revTPSS gives Heusler FeCo₂Si a mean atomic volume of 10.7 A^3/atom.
HSE06+D3 predicts that orthorhombic Ba₃GeS₅ in Pnma, no. 62 has a calculated Eg of 3.21 eV. When it is measured, the band gap is 3.0 eV (orthorhombic, single crystal).